Task: estimate the LDA result for co-substituted layered hexagonal Al0.75Sc0.25N (no buckling allowed) with Be at a cation fraction of 2.08% and O at an anion fraction of 2.08% (stress-free, one quasi-random Al35Sc12BeN47O cell) (remark: not checked against measurements).
Answer: energy relative to the wurtzite phase 71.7 meV per formula unit

Q: What does r2SCAN + T-matrix and Boltzmann transport give for a P interstitial defect in 3C-SiC in #216 (charge +1, no free-carrier scattering, 1e20 defects/cm³) (remark: this method missed its lab check on dopants that give free carriers; the defect's scattering is probably a little low)?
A: The ⟨τph-def⁻¹⟩ at 2 THz is 0.95 ns⁻¹, the ⟨τph-def⁻¹⟩ at 3 THz is 7.1 ns⁻¹, the ⟨τph-def⁻¹⟩ at 4 THz is 49 ns⁻¹, the ⟨τph-def⁻¹⟩ at 6 THz is 290 ns⁻¹, the ⟨τph-def⁻¹⟩ at 8 THz is 220 ns⁻¹ and the ⟨τph-def⁻¹⟩ at 12 THz is 140 ns⁻¹.

Task: estimate the r2SCAN result for Fe on In's site with added H near the interface of amorphous HfO2 on amorphous In2O3 (3.0 Å into the amorphous In2O3 from interface 1) (remark: one site in one model; shallow levels aren't counted; includes a wider rearrangement of the stack; a more oxidized form may be more stable).
Answer: equilibrium trap charge state with EF at Ev of a-In2O3 4 e and stable charge state with the Fermi level at the conduction band minimum of a-In2O3 2 e

Task: estimate the HSE06 ΔSCF on r2SCAN+rVV10 geometries result for a Zn atom (in C2H5Zn; bonded to C, and to 2 N of the surface) of reacted ZnEt2 (split into C2H5Zn (on N) and C2H5 (on Si)) on bare β-Si3N4 (10-10) surface (coverage 0.76 per nm²) (remark: not checked against measurements; other products may be lower).
Answer: Zn 2p3/2 XPS shift relative to Zn bonded to 2 C in diethylzinc vapor -1.24 eV

Task: estimate the r2SCAN+rVV10 result for Ga on Sn's site beside a vacancy of S in free-standing monolayer 1T-SnS2 (remark: a lower bound, as the guest's own compounds aren't counted; not checked against measurements).
Answer: defect formation energy in the neutral charge state, Sn-rich limit, elemental solid Ga reference 0.81 eV and defect formation energy in the neutral charge state, S-rich limit, elemental solid Ga reference 0.12 eV

Q: What does LAK on r2SCAN geometries give for a Ga atom (bonded to 5 O at 1.85 to 2.22 Å) in amorphous gallium zinc oxide with an atomic Ga:Zn ratio of 5:1 (defect-free, quenched sample 5) (remark: such values missed their lab check; a learned potential made the glass)?
A: The gallium-71 quadrupolar coupling C_Q is 22.7 MHz.

Q: What does PBEsol give for the band of the rock of CH3 bonded to C (mixed with the twist of CH2 bonded to C and Zn; the higher in wavenumber of 2 such; one mode per cell) at the reacting site after the step O-SiMe3* + ZnEt2 → O-ZnEt* + SiMe3Et (earlier: SiMe3(NMe2) binds at O-H and loses NMe2 as HNMe2) on α-cristobalite SiO2(101) with 4.9 single silanols per nm² (1.6 nm² cell) (remark: not checked against measurements; the product may have lower forms)?
A: The IIR per cell (E ⊥ surface) is 0.2 km/mol.

Task: estimate the DD-PBE0 on HSE06 geometries result for a defect pair of a substitutional W impurity at the Hf site and a H interstitial defect in Hf1 O4 Zr1 in #7 (polar orthorhombic phase, Hf and Zr in alternate (001) planes, charge 0, spin 1/2, about C1 symmetry).
Answer: spin population summed over all H atoms -0.01 electrons, spin population summed over all Hf atoms 0.01 electrons, spin population summed over all O atoms 0.19 electrons, spin population summed over all W atoms 0.78 electrons and spin population summed over all Zr atoms 0.03 electrons

Task: estimate the HSE06 result for a V_As–H complex near the Al2O3/cation-terminated In0.5Ga0.5As(001) interface (4.9 Å into the In0.5Ga0.5As from interface 1, the upper cation-terminated (001) face of In0.5Ga0.5As against Al2O3) (remark: one site in one model).
Answer: total spin magnetisation in charge state 0 0.00 Bohr magnetons, shortest bond length of the H atom, to Ga, charge state 0 1.573 Å and intrinsic atomic orbital (IAO) partial charge of H in charge state 0 -0.13 e

Q: What does PBEsol ΔSCF on r2SCAN+rVV10 geometries give for an O atom (bonded to C and Hf; one of 2 alike) of intact adsorbed Hf(OtBu)4 on Ru(0001), with a quarter layer of O in hcp hollows (2×2) (coverage 0.57 per nm²) (remark: its lab check passed, but had no case like this; a bond of the surface opens)?
A: The O 1s binding energy (referenced to the Fermi level, calibrated to one measured line) is 530.60 eV.

Q: What does LC-ωPBE-D3(BJ)/SMD//B3LYP-D4 give for the aq. reaction producing SiH(OH)3 + SiF3(OH) from H2O + Si(OH)3(SiF3) (undissociated molecules at 1 mol/L in pure water, no explicit solvent) (remark: checked against only a few measurements)?
A: The ΔG of reaction (25 °C) is -121.3 kJ/mol.

Task: estimate the r2SCAN+rVV10 on rescaled r2SCAN geometries result for a F interstitial defect in tetragonal Mo1 Si2 in #139 (another low site, F next to 1 Si and 2 Mo, 1.07 Å from the nearest ideal Si site) (remark: not checked against measurements).
Answer: relative energy E_rel with respect to the site most favoured by r2SCAN (F with 1 Si and 1 Mo neighbours, no zero-point correction) 0.10 eV

Q: What does r2SCAN+rVV10 give for an intact Hf-O bond near the interface of m-HfO2(001) on amorphous SiO2 (0.1 Å into the monoclinic HfO2 from interface 2, total charge 0, reaction: among the atoms of Hf-O + H2, a step that breaks Si-O and H-H and forms Si-H, Si-O and O-H) (remark: one path at one site in one model; a more direct path may be much lower; not checked against measurements)?
A: The ETS relative to neutral site + H2(g) is 2.11 eV.

Task: estimate the RPBE on rescaled r2SCAN geometries result for tetragonal Al3 Zr1 in #139 (D023 structure) (remark: not checked against measurements).
Answer: bulk ballistic conductance per unit area along [010] at 300 K 0.428 ×10¹⁵ S/m²

Q: What does r2SCAN+rVV10 give for the reaction W-O + NH3 → W-NH2 + H-O of one molecule with one W-O bond in amorphous WO3 (at one 1.69 Å bond picked as typical, with the attacked W bonded to 6 O, and the leaving O to 1 W) (remark: a learned potential made the glass; its cells are open ones, with large voids; the attacked bond doesn't fully break)?
A: The ZPE correction to the TS energy (relative to the gas-phase molecule and the empty glass) is -0.02 eV and the zero-point energy correction to the reaction energy (relative to the free gas and the empty glass) is 0.11 eV.

Q: What does RPBE on rescaled r2SCAN geometries give for an unsupported (001) film with a thickness of 1.07 nm, made of orthorhombic Si2 Ti1 in #70 (with a the shortest axis and c the longest, 5 atomic layers, with 5.1 Cl atoms/nm² adsorbed in an ordered layer on the top face) (remark: not checked against measurements)?
A: The E_ads per Cl atom (vs. ½ Cl2, negative = exothermic, ZPE excluded) is -2.36 eV.

Task: estimate the rev-vdW-DF2 result for the reaction SiH2I2* → SiH2I* + I* on Ni/Si-terminated NiSi(111) precovered with 2.6 PF3 per nm² (1.16 nm² cell) (remark: this method missed its lab check on clean surfaces' barriers; it may split as it lands; the layer rearranges into a higher form than its reference, and a lower one may exist).
Answer: activation energy from the adsorbed reactant 0.54 eV

Q: What does optB88-vdW//rev-vdW-DF2 give for the CH2CHCHC* → CHCHCHC* + H* step on the (101) face of Al/Cu-terminated θ-CuAl2 (remark: the same calculation in rev-vdW-DF2 missed its lab check; the surface itself rearranges)?
A: The activation energy from the adsorbed reactant is 1.05 eV.

Q: What does LAK on r2SCAN geometries give for a Zn atom (bonded to 4 O; 3.91 Å from the defect) at interstitial H (charge -1; as H on metal; nearest metals Ga at 1.6 Å, Ga at 1.8 Å, Ga at 2.8 Å, In at 3.0 Å and Ga at 3.2 Å) in amorphous oxide with a metal composition of In:Ga:Zn = 1:2:1 (remark: such values missed their lab check; a learned potential made the glass; usually not the lowest form at this charge)?
A: The C_Q(⁶⁷Zn) is -18.1 MHz.

Q: What does ωB97M-V//r2SCAN+rVV10 give for the reaction Mg(NH2)* + F* → Mg vacancy + MgF(NH2)(g) at a top Mg atom (originally bonded to 5 F) on MgF2(110) (1.58 nm² cell) (remark: not checked against measurements; a state may be metastable)?
A: The energy change on desorption of the etch product is 5.47 eV.

Task: estimate the r2SCAN result for a freestanding [2-1-10]-oriented nanowire, 0.85 nm in diameter, of hexagonal Al3 Ir1 in #194 (16 atoms per repeat, as Al12Ir4).
Answer: bond deficit of the ideal cut normalised to the bulk bond count (r_cut = 3.06 Å) 29 % and proportion of under-coordinated atoms in the unrelaxed, as-cut geometry 88 %

Task: estimate the r2SCAN + one-dimensional multiphonon theory with HSE06 coupling result for C on N's site next to a vacancy of Al in wurtzite AlN in P63mc (net spin 0 μB at charge 0 and 1 μB at charge -1, in a metastable form at charge 0) (remark: one charge is never the lowest (negative U); the same atoms are lower as another defect; a lower electronic state was found; other routes probably dominate; such values missed their lab check badly, and real capture can be far faster).
Answer: direct multiphonon-emission cross section for valence-band hole capture at 300 K, q = -1 2.2e-15 cm²

Q: What does RPBE//rev-vdW-DF2 give for the reaction SiH2I2* → SiHI2* + H* on Si-terminated IrSi(011) (axes b < a < c) precovered with 2.5 CH2CHCH2 per nm² (1.57 nm² cell) (remark: the layer rearranges into a higher form than its reference, and a lower one may exist)?
A: The reverse activation energy relative to the separately adsorbed products is 1.98 eV.

Q: What does ωB97M-V//ωB97X-D3(BJ) give for RuCl4 + CH3 → RuCl3 + CH3Cl (abstraction, gas phase)?
A: The Eckart transmission coefficient κ of the highest transition state at 100 °C on the quartet path is 1, the Eckart transmission coefficient κ of the highest transition state at 200 °C on the quartet path is 1, the Eckart transmission coefficient κ of the highest transition state at 300 °C on the quartet path is 1 and the Eckart transmission coefficient κ of the highest transition state at 400 °C on the quartet path is 1.

Task: estimate the r2SCAN+rVV10 result for an individual Pt adatom on Cu(111) at +3% (tensile) in-plane biaxial strain.
Answer: adatom–Cu bond length (shortest) at the lowest-barrier diffusion transition state 2.38 Å, height above the topmost atom of the clean surface at the saddle point of the lowest-barrier hop 1.79 Å, q_Bader at the saddle point of the easiest hop -0.51 e and Hirshfeld spin moment (absolute value) of the diffusing adatom at the top of the lowest hopping barrier 0.00 Bohr magnetons

Task: estimate the B2GP-PLYP-D3(BJ)//ωB97X-D3(BJ) result for gaseous Co(CO)2(NO)(NH3) (name: amminedicarbonyl(nitrosyl)cobalt) (remark: not checked against measurements).
Answer: adiabatic electron affinity (optimised anion fragmented but still loosely held together) 0.84 eV and VDE of the anion (dissociated into weakly bound fragments) 2.05 eV

Q: What does r2SCAN give for a defect pair of a substitutional B impurity at the Si site and an O interstitial defect in zincblende SiGe (an ordered alloy, charge -1, C1 but nearly Cs symmetry, local vibrational mode: the 6th highest of 6, mostly of atoms other than the defect's O and B) (remark: the structure may be metastable in r2SCAN)?
A: The harm. freq. is 424 cm-1.

Q: What does ωB97M-V//ωB97X-D3(BJ) give for gaseous Cr(CO)4(NCMe) (name: (acetonitrile)tetracarbonylchromium) (remark: not checked against measurements; the double hybrid and the other functionals disagree)?
A: The vertical ionisation energy (VIE) is 6.84 eV and the EA_vert is 0.72 eV.

Task: estimate the HSE06 result for oxygen interstitial near the heterointerface of an amorphous HfO2 film on amorphous InGa3Zn2O8 (0.7 Å into the amorphous HfO2 from interface 1, bonded to 2 O at charge +2, bonded to 2 Hf + 2 Zn at charge -2) (remark: one site in one model; includes a wider rearrangement of the stack; not converged with the cell's size; this method missed its lab check).
Answer: effective correlation energy U_eff at charge state +1 0.07 eV, effective correlation energy U_eff at charge state 0 1.08 eV and effective correlation energy U_eff at charge state -1 -0.85 eV

Task: estimate the PBEsol result for one adsorbed niobium atom at a step with a triangular microfacet (B type) on the (111) surface of platinum (remark: the same calculation in r2SCAN+rVV10 missed its lab check on metal adatoms; the adatom is metastable, as it's lower once it enters or rearranges the surface).
Answer: E_ads at the step foot (vs. free atom, negative = bound) -8.810 eV

Task: estimate the HSE06 on r2SCAN geometries result for a Ga atom (bonded to 4 O; 3.44 Å from the defect) at an O vacancy holding one H (charge +1; as H on metal; the missing O was bonded to 2 In and 2 Ga; nearest metals Ga at 1.8 Å, Ga at 2.1 Å, In at 2.5 Å, In at 2.6 Å and In at 3.6 Å) in amorphous oxide with a metal composition of In:Ga:Zn = 3:2:1 (remark: such values missed their lab check; a learned potential made the glass).
Answer: gallium-71 quadrupolar coupling C_Q 18.1 MHz

Q: What does HSE06 on r2SCAN+rVV10 geometries give for a free-standing HfO2 slab (parent phase: polar orthorhombic Pca21, orientation: (101), cation layers: 8) (polar axis c, at +1.5% biaxial strain, bare) (remark: not checked against measurements; it may have no barrier to the lower form; only metastable; the k-mesh can miss a band edge)?
A: The depth of the conduction band minimum below the vacuum level of the negative polar face is 3.33 eV and the calculated E_gap (counting any surface states) is 4.12 eV.